Formula, System, Theory, Remark, Segregation energy from a substitutional site in bulk Cu (negative if bound) [eV]
S at the Σ7 (111) twist grain boundary in fcc Cu, "substituting on the most compressed Cu site, one solute atom per 1.16 nm²", DFT (r2SCAN), this method missed its lab check, -0.02